When a substitutional Cr impurity at the Ga site (CrGa) in IGZO (P2/m) (cation-ordered structure, total magnetic moment 1 μB for q = +2 and 2 μB for q = +1) is calculated with HISS (remark: such values missed their lab check), the luminescence band width at 0 K for capture of an electron by the defect with charge +2 is 0.57 eV.

When a substitutional W impurity at the Hf site (WHf) in HZO (Pc) (total spin moment of 1 μB in the -5 charge state and 0 μB in the -6 charge state) is calculated with r2SCAN meta-GGA (remark: one charge is never the lowest (negative U); the same atoms are lower as another defect; an unsure charge correction; one charge would lose its carrier to a band; the host also self-traps holes; such values missed their lab check), the 0 K emission peak width (FWHM) for capture of a VBM hole by the -6 charge state is 0.42 eV.

We ran DD-r²SCAN on a substitutional W impurity at the Si site (WSi) in 4H-silicon carbide (quasi-cubic Si site, spin moment 1 μB in charge state +1 and 2 μB in charge state 0) (remark: such values missed their lab check) and found that its luminescence band width at 0 K for capture of an electron by the defect with charge +1 is 0.38 eV and its 0 K emission peak width (FWHM) for capture of a VBM hole by the 0 charge state is 0.39 eV.

We ran DD-r²SCAN on the vacancy-Ga pair (VSi–GaSi) in zinc-blende SiGe (ordered-alloy cell, N↑ − N↓ equivalent to 0 μB with defect charge -1 and 1 μB with defect charge -2) (remark: the same atoms are lower as another defect; the spin is unsure; the pair isn't bound at some charges; such values missed their lab check) and found that its luminescence band width at 0 K for capture of an electron by the defect with charge -1 is 0.09 eV and its 0 K emission peak width (FWHM) for capture of a VBM hole by the -2 charge state is 0.07 eV.

We ran HSE06 hybrid DFT on the vacancy-Y pair (VAl–YAl) in aluminum nitride (total spin moment of 3 μB in the 0 charge state and 2 μB in the -1 charge state) (remark: the spin is unsure; such values missed their lab check) and found that its luminescence band width at 0 K for capture of an electron by the defect with charge 0 is 0.42 eV and its 0 K emission peak width (FWHM) for capture of a VBM hole by the -1 charge state is 0.44 eV.

We ran HISS on the Sn-Mg pair (SnSi–MgSi) in low quartz (silica) (total spin moment of 1 μB in the +1 charge state and 0 μB in the 0 charge state) (remark: it has rearranged away from the named sites; the same atoms are lower as another defect; such values missed their lab check) and found that its luminescence band width at 0 K for capture of an electron by the defect with charge +1 is 0.65 eV.

When a substitutional Ge impurity at the Zr site (GeZr) in baddeleyite (zirconium dioxide) (total spin moment of 0 μB in the 0 charge state and 1 μB in the -1 charge state) is calculated with r2SCAN meta-GGA (remark: one charge is never the lowest (negative U); the host also self-traps holes; such values missed their lab check), the 0 K emission peak width (FWHM) for capture of a VBM hole by the -1 charge state is 0.48 eV.

When a substitutional W impurity at the Hf site (WHf) in baddeleyite-type hafnia (total magnetic moment 2 μB for q = -2 and 1 μB for q = -3, metastable configuration at q = -3) is calculated with HSE06 hybrid DFT (remark: one charge is never the lowest (negative U); the same atoms are lower as another defect; one charge would lose its carrier to a band; the host also self-traps holes; such values missed their lab check), the 0 K emission peak width (FWHM) for capture of a VBM hole by the -3 charge state is 0.48 eV.